{"compound": "bare ruthenium(0001) versus amorphous HfO2, OH coverage 6.7 nm⁻²", "system": "initial uptake of tricarbonyl(trimethylenemethane)ruthenium after the inhibitor butanal (100 Pa; a full layer wherever it stays), 10 Pa precursor partial pressure", "method": "transition-state theory on optB88-vdW//r²SCAN+rVV10 (no better than guessing on published processes)", "remark": "r2SCAN+rVV10 missed its lab check on sticking probabilities; first steps on ideal surfaces, not a film's selectivity; one patch of a glass that a learned potential made; the limits are for a further step that takes 1 s or no time; this approach missed its lab check on selectivity; uptake on HfO2 is rough; uptake on Ru(0001) may be too high", "minimum log10 ratio of the uptake rate on Ru(0001) to that on HfO2 at 150 °C": 0.2, "minimum log10 ratio of the uptake rate on Ru(0001) to that on HfO2 at 250 °C": 0.2, "minimum log10 ratio of the uptake rate on Ru(0001) to that on HfO2 at 350 °C": 0.3, "upper limit of log10 of the uptake rate on Ru(0001) over that on HfO2 at 150 °C": 2.1, "upper limit of log10 of the uptake rate on Ru(0001) over that on HfO2 at 250 °C": 2.2, "upper limit of log10 of the uptake rate on Ru(0001) over that on HfO2 at 350 °C": 1.8}